Within rev-vdW-DF2, MoO₂Br₂* → MoO₂Br* + Br* on Mo(110) precovered with 5.3 H/nm² (1.12 nm² cell) is found to have a Mo-Br distance in the transition state (breaking bond) of 3.17 Å, a magnitude of the transition state's imaginary frequency (rigid slab) of 71 cm-1, a net Bader charge on the adsorbate in the transition state of -2.21 e and a zero-point correction to the forward barrier of -0.01 eV.
Within r²SCAN+rVV10, a rearranged OH-bearing amorphous Al₂O₃ surface at an adsorbed HF coverage of 3.6 nm⁻² (1.11 nm² cell) (remark: a rebuilt layer, which a real surface needn't reach; from a provisional projection; one patch of a glass that a learned potential made) is found to have a mean ICOHP of the intact back bonds to O before the modification (surface Al bonded to 1 F of the added atoms) of -5.08 eV and a mean ICOHP of the intact back bonds to O after the modification (surface Al bonded to 1 F of the added atoms) of -5.07 eV.
the gas-phase dissociation GaCpMe → GaMe + Cp was studied in CCSD(T)//ωB97X-D3(BJ) (remark: not checked against measurements), where its bond dissociation energy at 0 K equals 1.24 eV.
The reaction O-H* + AlMe3 → O-AlMe2* + CH4 (AlMe3 = trimethylaluminium) on amorphous SiO2 with 4.1 OH per nm² (1.45 nm² cell, gas at 10 Pa) was studied in transition-state theory on r²SCAN+rVV10 (remark: not checked against measurements; one patch of a glass that a learned potential made; the slab has a lower form), where its Arrhenius activation energy of desorption of the gaseous product (250 °C) equals 0.10 eV, its log10 of the prefactor of desorption of the gaseous product in s⁻¹ (250 °C) equals 12.9 and its log10 of the rate constant of desorption of the gaseous product in s⁻¹ (250 °C) equals 12.0.